DFT results

Formula	Case	Method	Remark	Lower limit of log10 of the uptake rate on Ru(0001) over that on bare HfO2 (150 °C)	Lower limit of log10 of the uptake rate on Ru(0001) over that on bare HfO2 (250 °C)	Lower limit of log10 of the uptake rate on Ru(0001) over that on bare HfO2 (350 °C)	Upper limit of log10 of the uptake rate on Ru(0001) over that on bare HfO2 (150 °C)	Upper limit of log10 of the uptake rate on Ru(0001) over that on bare HfO2 (250 °C)	Upper limit of log10 of the uptake rate on Ru(0001) over that on bare HfO2 (350 °C)
clean Ru(0001) versus clean amorphous HfO₂	initial uptake of tricarbonyl(trimethylenemethane)ruthenium with no inhibitor, at 10 Pa precursor	transition-state theory on r²SCAN+rVV10 (no better than guessing on published processes)	this method missed its lab check on sticking probabilities; first steps on ideal surfaces, not a film's selectivity; one patch of a glass that a learned potential made; the limits are for a further step that takes 1 s or no time; this approach missed its lab check on selectivity; uptake on Ru(0001) may be too high	0.0	0.0	0.1	2.4	5.6	6.6